Calculated properties

Task: estimate the LAK on r2SCAN geometries result for an O atom (bonded to 2 In and 2 Ga; 3.51 Å from the defect) at interstitial H (charge +1; as a hydroxyl; nearest metals Ga at 2.4 Å, Ga at 2.5 Å, Ga at 2.6 Å, In at 2.8 Å and Zn at 2.8 Å) in amorphous indium gallium zinc oxide with an atomic ratio of In:Ga:Zn = 2:3:1 (remark: such values missed their lab check; a learned potential made the glass).
Answer: ¹⁷O QCC (C_Q) 2.01 MHz

Task: estimate the r²SCAN result for an O atom (bonded to 3 In and 1 Ga; 3.41 Å from the defect) at an O vacancy holding one H (charge +1; as H on metal; the missing O was bonded to 3 In; nearest metals In at 2.0 Å, In at 2.5 Å, In at 3.2 Å, In at 3.3 Å and Ga at 3.5 Å) in amorphous indium gallium zinc oxide with an atomic ratio of In:Ga:Zn = 3:2:1 (remark: such values missed their lab check; a learned potential made the glass; the sign means little, as η is near 1).
Answer: ¹⁷O QCC (C_Q) 2.95 MHz and η (EFG) 0.96

Q: What does HSE06 on r2SCAN geometries give for an O atom (bonded to 2 In and 2 Zn; 2.94 Å from the defect) at an O vacancy (charge 0; the missing O was bonded to 3 In and 1 Zn; nearest metals In at 1.7 Å, In at 2.2 Å, Zn at 2.3 Å, In at 2.7 Å and Zn at 3.4 Å) in amorphous In-Zn oxide (In:Zn = 2:1) (remark: such values missed their lab check; a learned potential made the glass; it may ionize in a larger cell)?
A: The ¹⁷O QCC (C_Q) is 3.21 MHz.

Q: What does r²SCAN give for an O atom (bonded to 2 In and 1 Zn at 1.92 to 2.15 Å) in amorphous indium gallium zinc oxide with an atomic ratio of In:Ga:Zn = 5:1:6 (non-defective cell, melt-quench realization 5) (remark: such values missed their lab check; a learned potential made the glass)?
A: The ¹⁷O QCC (C_Q) is 4.93 MHz and the η (EFG) is 0.58.

Task: estimate the HSE06 on r2SCAN geometries result for an O atom (bonded to 3 In; 3.58 Å from the defect) at an O vacancy holding two H (charge +2; as one H on metal and a hydroxyl; the missing O was bonded to 3 In and 1 Zn; nearest metals In at 2.1 Å, In at 2.2 Å, Zn at 2.7 Å, In at 2.7 Å and Zn at 2.9 Å) in amorphous In-Ga-Zn oxide (In:Ga:Zn = 3:1:1) (remark: such values missed their lab check; a learned potential made the glass).
Answer: ¹⁷O QCC (C_Q) 2.77 MHz

Q: What does r²SCAN give for an O atom (bonded to 1 In, 1 Ga and 2 Zn; 2.84 Å from the defect) at an O vacancy with one H 2.6 Å away (charge -1; as H on metal; the missing O was bonded to 2 In and 1 Zn; the metals nearest to the vacant site are In at 1.5 Å, In at 1.9 Å, Zn at 3.3 Å, Zn at 3.4 Å and Zn at 3.5 Å) in amorphous InGaZnO4 of low density (5.53 g/cm³) (remark: such values missed their lab check; a learned potential made the glass; the structure isn't a minimum in HSE06; metals trap two of the electrons, and in HSE06 such forms are almost never as stable as charge +1; the sign means little, as η is near 1)?
A: The ¹⁷O QCC (C_Q) is -2.20 MHz and the η (EFG) is 0.95.

Q: What does r²SCAN give for an O atom (bonded to 3 In; 3.52 Å from the defect) at an O vacancy holding one H (charge -1; as H on metal; the missing O was bonded to 4 In; nearest metals In at 2.0 Å, In at 2.5 Å, In at 2.5 Å, Ga at 2.7 Å and In at 3.2 Å) in amorphous indium gallium zinc oxide with an atomic ratio of In:Ga:Zn = 10:1:1 (remark: such values missed their lab check; a learned potential made the glass; it may ionize in a larger cell; metals trap two of the electrons, and in HSE06 such forms are almost never as stable as charge +1; includes a lasting rearrangement of the glass)?
A: The ¹⁷O QCC (C_Q) is 5.17 MHz and the η (EFG) is 0.36.

Task: estimate the r²SCAN result for an O atom (bonded to 2 Ga and 1 Zn; 2.75 Å from the defect) at an O vacancy holding one H (charge +1; as H on metal; the missing O was bonded to 1 Ga and 2 Zn; nearest metals Ga at 1.7 Å, Zn at 2.0 Å, Zn at 2.1 Å, Ga at 3.0 Å and Zn at 3.4 Å) in gallium zinc oxide (amorphous, 1 Ga per 2 Zn) (remark: such values missed their lab check; a learned potential made the glass).
Answer: ¹⁷O QCC (C_Q) 4.84 MHz and η (EFG) 0.34

Q: What does HSE06 on r2SCAN geometries give for an O atom (bonded to 2 In and 2 Zn; 3.76 Å from the defect) at interstitial H (charge +1; as a hydroxyl; nearest metals Zn at 2.3 Å, Zn at 2.4 Å, In at 2.6 Å, In at 2.8 Å and In at 2.9 Å) in indium zinc oxide (amorphous, 1 In per 3 Zn) (remark: such values missed their lab check; a learned potential made the glass; the sign means little, as η is near 1)?
A: The ¹⁷O QCC (C_Q) is 2.68 MHz.

Q: What does LAK on r2SCAN geometries give for an O atom (bonded to 1 In and 2 Ga; 3.33 Å from the defect) at interstitial H (charge +1; as a hydroxyl; nearest metals Ga at 2.4 Å, Ga at 2.5 Å, In at 2.6 Å, Ga at 2.9 Å and In at 3.3 Å) in indium gallium oxide (amorphous, 1 In per 2 Ga) (remark: such values missed their lab check; a learned potential made the glass; includes a lasting rearrangement of the glass)?
A: The ¹⁷O QCC (C_Q) is 5.24 MHz.

Q: What does LAK on r2SCAN geometries give for an O atom (bonded to 1 Ga and 2 Zn; 2.72 Å from the defect) at an O vacancy holding one H (charge -1; as H on metal; the missing O was bonded to 2 Ga and 1 Zn; nearest metals Ga at 1.4 Å, Ga at 1.6 Å, Zn at 1.7 Å, Zn at 3.2 Å and Zn at 3.3 Å) in amorphous Ga-Zn oxide (Ga:Zn = 1:5) (remark: such values missed their lab check; a learned potential made the glass; it may ionize in a larger cell; metals trap two of the electrons, and in HSE06 such forms are almost never as stable as charge +1; the sign means little, as η is near 1)?
A: The ¹⁷O QCC (C_Q) is 4.11 MHz.

Task: estimate the HSE06 on r2SCAN geometries result for an O atom (bonded to 1 In and 2 Zn at 1.82 to 2.14 Å) in amorphous indium gallium zinc oxide with an atomic ratio of In:Ga:Zn = 1:1:2 (non-defective cell, melt-quench realization 8) (remark: such values missed their lab check; a learned potential made the glass).
Answer: ¹⁷O QCC (C_Q) 4.04 MHz

Q: What does HSE06 on r2SCAN geometries give for an O atom (bonded to 2 In and 1 Ga at 1.87 to 2.11 Å) in amorphous indium gallium zinc oxide with an atomic ratio of In:Ga:Zn = 5:1:3 (non-defective cell, melt-quench realization 5) (remark: such values missed their lab check; a learned potential made the glass)?
A: The ¹⁷O QCC (C_Q) is 6.00 MHz.

Task: estimate the HSE06 on r2SCAN geometries result for an O atom (bonded to 3 Ga at 1.86 to 1.89 Å) in gallium zinc oxide (amorphous, 2 Ga per 1 Zn) (non-defective cell, melt-quench realization 7) (remark: such values missed their lab check; a learned potential made the glass).
Answer: ¹⁷O QCC (C_Q) 6.14 MHz

Task: estimate the HSE06 on r2SCAN geometries result for an O atom (bonded to 1 In and 2 Ga; 3.15 Å from the defect) at an O vacancy (charge +2; the missing O was bonded to 2 In and 1 Ga; nearest metals In at 2.1 Å, In at 2.7 Å, Ga at 3.0 Å, Ga at 3.0 Å and Ga at 3.2 Å) in indium gallium oxide (amorphous, 1 In per 1 Ga) (remark: such values missed their lab check; a learned potential made the glass; includes a lasting rearrangement of the glass).
Answer: ¹⁷O QCC (C_Q) -5.11 MHz

Q: What does HSE06 on r2SCAN geometries give for an O atom (bonded to 2 Ga and 1 Zn; 2.59 Å from the defect) at an O vacancy (charge 0; the missing O was bonded to 2 Ga and 1 Zn; nearest metals Ga at 1.4 Å, Zn at 1.8 Å, Ga at 2.0 Å, Zn at 3.1 Å and Zn at 3.2 Å) in gallium zinc oxide (amorphous, 1 Ga per 1 Zn) (remark: such values missed their lab check; a learned potential made the glass)?
A: The ¹⁷O QCC (C_Q) is 5.01 MHz.

Task: estimate the HSE06 on r2SCAN geometries result for an O atom (bonded to 3 In and 1 Zn; 3.37 Å from the defect) at an O vacancy holding two H (charge +2; as one H on metal and a hydroxyl; the missing O was bonded to 3 In; nearest metals In at 2.0 Å, In at 2.1 Å, In at 2.3 Å, Zn at 3.4 Å and In at 3.6 Å) in amorphous In-Zn oxide (In:Zn = 5:1) (remark: such values missed their lab check; a learned potential made the glass).
Answer: ¹⁷O QCC (C_Q) 2.21 MHz

Q: What does r²SCAN give for an O atom (bonded to 3 Ga; 2.39 Å from the defect) at an O vacancy (charge 0; the missing O was bonded to 4 Ga; nearest metals Ga at 1.2 Å, Ga at 1.7 Å, Ga at 2.2 Å, Ga at 2.5 Å and Ga at 3.5 Å) in amorphous Ga₂O₃ (remark: such values missed their lab check; a learned potential made the glass)?
A: The ¹⁷O QCC (C_Q) is 4.14 MHz and the η (EFG) is 0.30.

Task: estimate the HSE06 on r2SCAN geometries result for an O atom (bonded to 1 In and 2 Ga at 1.89 to 2.13 Å) in amorphous In-Ga oxide (In:Ga = 2:1) (defect-free, quenched sample 6) (remark: such values missed their lab check; a learned potential made the glass).
Answer: ¹⁷O QCC (C_Q) 4.84 MHz

Task: estimate the HSE06 on r2SCAN geometries result for an O atom (bonded to 3 Ga at 1.83 to 1.92 Å) in amorphous indium gallium zinc oxide with an atomic ratio of In:Ga:Zn = 1:3:2 (non-defective cell, melt-quench realization 8) (remark: such values missed their lab check; a learned potential made the glass).
Answer: ¹⁷O QCC (C_Q) 6.69 MHz

Task: estimate the LAK on r2SCAN geometries result for an O atom (bonded to 2 In and 2 Zn; 3.94 Å from the defect) (the lower in coupling of 2 such) at an O vacancy holding two H (charge +2; as one H on metal and a hydroxyl; the missing O was bonded to 2 In and 2 Zn; nearest metals In at 2.1 Å, Zn at 2.1 Å, Zn at 2.4 Å, In at 2.8 Å and Zn at 3.0 Å) in amorphous In-Zn oxide (In:Zn = 1:2) (remark: such values missed their lab check; a learned potential made the glass).
Answer: ¹⁷O QCC (C_Q) -2.26 MHz

Task: estimate the HSE06 on r2SCAN geometries result for an O atom (bonded to 1 In and 3 Zn; to 2 In and 3 Zn without the defect; 2.86 Å from the defect) at an O vacancy holding one H (charge -1; as H on metal; the missing O was bonded to 4 Zn; nearest metals Zn at 1.7 Å, Zn at 1.8 Å, Zn at 1.9 Å, Zn at 2.1 Å and Zn at 3.2 Å) in amorphous In-Zn oxide (In:Zn = 1:5) (remark: such values missed their lab check; a learned potential made the glass; it may ionize in a larger cell; metals trap two of the electrons, and in HSE06 such forms are almost never as stable as charge +1).
Answer: ¹⁷O QCC (C_Q) -2.12 MHz

Q: What does LAK on r2SCAN geometries give for an O atom (bonded to 4 In; 3.13 Å from the defect) (the lower in coupling of 2 such) at interstitial H (charge -1; as a hydroxyl; nearest metals In at 2.5 Å, In at 2.6 Å, In at 2.7 Å, In at 2.9 Å and In at 3.0 Å) in amorphous In2O3 (remark: such values missed their lab check; a learned potential made the glass; it may ionize in a larger cell; metals trap two of the electrons, and in HSE06 such forms are almost never as stable as charge +1)?
A: The ¹⁷O QCC (C_Q) is -2.63 MHz.

Q: What does LAK on r2SCAN geometries give for an O atom (bonded to 1 In, 1 Ga and 1 Zn; 3.94 Å from the defect) at an O vacancy (charge 0; the missing O was bonded to 1 In and 2 Zn; nearest metals Zn at 1.2 Å, In at 1.8 Å, Zn at 2.5 Å, Zn at 3.3 Å and Zn at 3.3 Å) in amorphous In-Ga-Zn oxide (In:Ga:Zn = 2:1:3) (remark: such values missed their lab check; a learned potential made the glass)?
A: The ¹⁷O QCC (C_Q) is 4.71 MHz.